{"compound": "the first intermediate in the aqueous cleavage of the Si-C bond of Si(OH)2F-CH3 (a cluster model of a low-k organosilicate) by NH2O⁻", "system": "3 further explicit waters, etchant at 1 mol/L, associative path; at this point: adduct", "method": "ωB97M-V/SMD//B3LYP-D4", "Wiberg index of the scissile Si–C bond to the leaving group": 0.75, "net atomic charge of the silicon centre from intrinsic atomic orbitals [e]": 1.81, "leaving C atom charge (IAO) [e]": -0.93}